Simulation summary

Calculations on NaAuGe (No. 62) (spin-orbit: if heavy) with the bands' velocities (r²SCAN, with PBEsol's spin-orbit correction) yield an unscreened plasma frequency ω_p from the r²SCAN functional of 3.97 eV. With r²SCAN, we obtain for RbLa3Se4 (No. 194) an unscreened plasma frequency ω_p from the r²SCAN functional of 2.61 eV, an electrical resistivity of a square nanowire 8 nm wide at 300 K (r2SCAN) of 72.2 micro-ohm cm, a resistivity due to phonon scattering at 77 K, calculated with Ziman's formula of 15.72 micro-ohm cm, a τ_Drude (300 K, r2SCAN) of 9.2 fs, a r2SCAN phonon-limited TCR at 300 K of 0.345 % per K and a maximum-to-minimum directional resistivity ratio from the r²SCAN functional of 19.01. With r²SCAN, we obtain for Sr2Pd3Bi5 (No. 36) an unscreened plasma frequency ω_p from the r²SCAN functional of 2.11 eV, an electrical resistivity of a square nanowire 8 nm wide at 300 K (r2SCAN) of 158.2 micro-ohm cm, a Ziman resistivity ρ_e-ph at T = 77 K (r²SCAN) of 42.00 micro-ohm cm, a Drude relaxation time at 300 K of 6.15 fs, a r2SCAN phonon-limited TCR at 300 K of 0.338 % per K and a maximum-to-minimum directional resistivity ratio from the r²SCAN functional of 2.62. Calculations on cubic Laves phase dysprosium dialuminide with r²SCAN yield an unscreened plasma frequency ω_p from the r²SCAN functional of 3.67 eV, an electrical resistivity of a square nanowire 8 nm wide at 300 K (r2SCAN) of 62.3 micro-ohm cm, a Ziman resistivity ρ_e-ph at T = 77 K (r²SCAN) of 5.19 micro-ohm cm, a τ_Drude (300 K, r2SCAN) of 9.4 fs, a r2SCAN phonon-limited TCR at 300 K of 0.377 % per K and a maximum-to-minimum directional resistivity ratio from the r²SCAN functional of 1.00. With the bands' velocities (r²SCAN, with PBEsol's spin-orbit correction), we obtain for NbIrSi (No. 62) an unscreened plasma frequency ω_p from the r²SCAN functional of 1.70 eV. Calculations on Ni2SbTe (P-6m2) with the bands' velocities (r²SCAN, with PBEsol's spin-orbit correction) yield an unscreened plasma frequency ω_p from the r²SCAN functional of 5.29 eV. Calculations on Th2CuC2 (No. 139) with r²SCAN yield an unscreened plasma frequency ω_p from the r²SCAN functional of 3.68 eV, an electrical resistivity of a square nanowire 8 nm wide at 300 K (r2SCAN) of 56.1 micro-ohm cm, a Ziman resistivity ρ_e-ph at T = 77 K (r²SCAN) of 3.34 micro-ohm cm, a τ_Drude (300 K, r2SCAN) of 11.1 fs, a phonon-limited TCR at 300 K of 0.427 % per K and a maximum-to-minimum directional resistivity ratio from the r²SCAN functional of 1.11. Calculations on TaMo7 (No. 123) with the bands' velocities (r²SCAN, with PBEsol's spin-orbit correction) yield an unscreened plasma frequency ω_p from the r²SCAN functional of 6.14 eV. Calculations on MoSi2-type Ti2Zn with r²SCAN yield an unscreened plasma frequency ω_p from the r²SCAN functional of 3.88 eV, an electrical resistivity of a square nanowire 8 nm wide at 300 K (r2SCAN) of 53.0 micro-ohm cm, a resistivity due to phonon scattering at 77 K, calculated with Ziman's formula of 6.54 micro-ohm cm, a τ_Drude (300 K, r2SCAN) of 7.1 fs, a r2SCAN phonon-limited TCR at 300 K of 0.372 % per K and a maximum-to-minimum directional resistivity ratio from the r²SCAN functional of 1.37. Calculations on Er4Ni3Ir (Pmm2) with r²SCAN yield an unscreened plasma frequency ω_p from the r²SCAN functional of 3.80 eV, an electrical resistivity of a square nanowire 8 nm wide at 300 K (r2SCAN) of 31.3 micro-ohm cm, a resistivity due to phonon scattering at 77 K, calculated with Ziman's formula of 6.37 micro-ohm cm, a τ_Drude (300 K, r2SCAN) of 10.7 fs, a r2SCAN phonon-limited TCR at 300 K of 0.347 % per K and a maximum-to-minimum directional resistivity ratio from the r²SCAN functional of 2.75. Calculations on CrB-type ThRu with the bands' velocities (r²SCAN, with PBEsol's spin-orbit correction) yield an unscreened plasma frequency ω_p from the r²SCAN functional of 3.63 eV. With the bands' velocities (r²SCAN, with PBEsol's spin-orbit correction), we obtain for TiTaMo (No. 12) an unscreened plasma frequency ω_p from the r²SCAN functional of 3.88 eV. With r²SCAN, we obtain for SmMg2Ga4 (Immm) an unscreened plasma frequency ω_p from the r²SCAN functional of 4.48 eV, an electrical resistivity of a square nanowire 8 nm wide at 300 K (r2SCAN) of 30.2 micro-ohm cm, a Ziman resistivity ρ_e-ph at T = 77 K (r²SCAN) of 4.43 micro-ohm cm, a τ_Drude (300 K, r2SCAN) of 9.8 fs, a phonon-limited TCR at 300 K of 0.355 % per K and a maximum-to-minimum directional resistivity ratio from the r²SCAN functional of 4.19. With r²SCAN, we obtain for Y5HfN5 (No. 12) an unscreened plasma frequency ω_p from the r²SCAN functional of 3.89 eV, an electrical resistivity of a square nanowire 8 nm wide at 300 K (r2SCAN) of 53.2 micro-ohm cm, a Ziman resistivity ρ_e-ph at T = 77 K (r²SCAN) of 3.04 micro-ohm cm, a τ_Drude (300 K, r2SCAN) of 10.1 fs, a phonon-limited TCR at 300 K of 0.431 % per K and a maximum-to-minimum directional resistivity ratio from the r²SCAN functional of 1.04. With the bands' velocities (r²SCAN, with PBEsol's spin-orbit correction), we obtain for ScPtZn (No. 63) an unscreened plasma frequency ω_p from the r²SCAN functional of 4.50 eV. With r²SCAN, we obtain for Ca3Pd7Si4 (No. 12) an unscreened plasma frequency ω_p from the r²SCAN functional of 3.13 eV, an electrical resistivity of a square nanowire 8 nm wide at 300 K (r2SCAN) of 51.3 micro-ohm cm, a Ziman resistivity ρ_e-ph at T = 77 K (r²SCAN) of 7.41 micro-ohm cm, a τ_Drude (300 K, r2SCAN) of 10.7 fs, a r2SCAN phonon-limited TCR at 300 K of 0.368 % per K and a maximum-to-minimum directional resistivity ratio from the r²SCAN functional of 1.82. With r²SCAN, we obtain for B11 TiCu an unscreened plasma frequency ω_p from the r²SCAN functional of 4.32 eV, an electrical resistivity of a square nanowire 8 nm wide at 300 K (r2SCAN) of 27.5 micro-ohm cm, a Ziman resistivity ρ_e-ph at T = 77 K (r²SCAN) of 2.31 micro-ohm cm, a τ_Drude (300 K, r2SCAN) of 14.1 fs, a r2SCAN phonon-limited TCR at 300 K of 0.380 % per K and a maximum-to-minimum directional resistivity ratio from the r²SCAN functional of 1.56. With the bands' velocities (r²SCAN, with PBEsol's spin-orbit correction), we obtain for Heusler ScPd2Sn (No. 225) an unscreened plasma frequency ω_p from the r²SCAN functional of 4.48 eV. Calculations on NdRe2Ge2 (No. 12) with r²SCAN yield an unscreened plasma frequency ω_p from the r²SCAN functional of 2.37 eV, an electrical resistivity of a square nanowire 8 nm wide at 300 K (r2SCAN) of 76.2 micro-ohm cm, a Ziman resistivity ρ_e-ph at T = 77 K (r²SCAN) of 12.27 micro-ohm cm, a τ_Drude (300 K, r2SCAN) of 12.2 fs, a phonon-limited TCR at 300 K of 0.357 % per K and a maximum-to-minimum directional resistivity ratio from the r²SCAN functional of 5.69. With r²SCAN, we obtain for ZrNb2C3 (No. 71) an unscreened plasma frequency ω_p from the r²SCAN functional of 6.11 eV, an electrical resistivity of a square nanowire 8 nm wide at 300 K (r2SCAN) of 31.9 micro-ohm cm, a Ziman resistivity ρ_e-ph at T = 77 K (r²SCAN) of 2.79 micro-ohm cm, a τ_Drude (300 K, r2SCAN) of 5.3 fs, a phonon-limited TCR at 300 K of 0.424 % per K and a maximum-to-minimum directional resistivity ratio from the r²SCAN functional of 1.21. With r²SCAN, we obtain for Ta8InC4 (No. 12) an unscreened plasma frequency ω_p from the r²SCAN functional of 3.08 eV, an electrical resistivity of a square nanowire 8 nm wide at 300 K (r2SCAN) of 52.5 micro-ohm cm, a Ziman resistivity ρ_e-ph at T = 77 K (r²SCAN) of 9.51 micro-ohm cm, a τ_Drude (300 K, r2SCAN) of 8.4 fs, a phonon-limited TCR at 300 K of 0.384 % per K and a maximum-to-minimum directional resistivity ratio from the r²SCAN functional of 2.34. With the bands' velocities (r²SCAN, with PBEsol's spin-orbit correction), we obtain for Rh4Sn3As (No. 146) (spin-orbit: if heavy) an unscreened plasma frequency ω_p from the r²SCAN functional of 3.01 eV. With r²SCAN, we obtain for PrAgZn (No. 44) an unscreened plasma frequency ω_p from the r²SCAN functional of 3.62 eV, an electrical resistivity of a square nanowire 8 nm wide at 300 K (r2SCAN) of 59.6 micro-ohm cm, a Ziman resistivity ρ_e-ph at T = 77 K (r²SCAN) of 13.66 micro-ohm cm, a Drude relaxation time at 300 K of 5.91 fs, a r2SCAN phonon-limited TCR at 300 K of 0.342 % per K and a maximum-to-minimum directional resistivity ratio from the r²SCAN functional of 1.97. With r²SCAN, we obtain for Hf3CAs (No. 63) an unscreened plasma frequency ω_p from the r²SCAN functional of 3.37 eV, an electrical resistivity of a square nanowire 8 nm wide at 300 K (r2SCAN) of 31.4 micro-ohm cm, a Ziman resistivity ρ_e-ph at T = 77 K (r²SCAN) of 4.77 micro-ohm cm, a τ_Drude (300 K, r2SCAN) of 13.3 fs, a phonon-limited TCR at 300 K of 0.387 % per K and a maximum-to-minimum directional resistivity ratio from the r²SCAN functional of 2.35.